Computed values

We ran LDA on orthorhombic Co$_3$Ru$_2$(110) (space group Immm, #71) (8.4-Å-thick slab) and found that its net magnetic moment μ is 0.94 μB per atom.
We ran BLYP on cubic CrIr$_3$(111) (space group Pm$\bar{3}$m, #221) (8.7-Å-thick slab) and found that its net magnetic moment μ is 0.32 μB per atom.
We ran PBEsol on hexagonal Co$_3$Zn (space group P$\bar{6}$m2, #187) and found that its net magnetic moment μ is 1.04 μB per atom.
When orthorhombic AlCo$_6$Fe$_5$(001) (space group Immm, #71) (6.0-Å-thick slab) is calculated with r2SCAN, the net magnetic moment μ is 2.02 μB per atom.
When NdCuSi (space group P63/mmc) is calculated with PBEsol, the net magnetic moment μ is 1.07 μB per atom.
We ran PBEsol on orthorhombic Ca$_2$MnO$_4$(010) (space group Pbam, #55) (4.6-Å-thick slab) and found that its net magnetic moment μ is 0.43 μB per atom.
We ran rev-vdW-DF2+U on rutile CrO$_2$(100) (space group P4$_2$/mnm, #136) (8.8-Å-thick slab) and found that its net magnetic moment μ is 0.67 μB per atom.
When tetragonal CoNi$_5$ (space group P4/mmm, #123) is calculated with MS1, the net magnetic moment μ is 0.91 μB per atom.
When a (110) film of CoPt2Cu (about 8 Å thick) is calculated with r2SCAN, the net magnetic moment μ is 0.70 μB per atom.
When cubic AlMnRuTi(110) (space group F$\bar{4}$3m, #216) (6.3-Å-thick slab) is calculated with WC, the net magnetic moment μ is 0.60 μB per atom.
We ran PBEsol on tetragonal BiO$_2$Tb$_2$(101) (space group I4/mmm, #139) (3.7-Å-thick slab) and found that its net magnetic moment μ is 2.39 μB per atom.
When monoclinic Cu$_2$FePd$_8$ (space group C2/m, #12) is calculated with HSE12s (remark: doubtful: the cells may be in different spin or electronic states, so their differences needn't come from the stated change), the net magnetic moment μ is 0.54 μB per atom.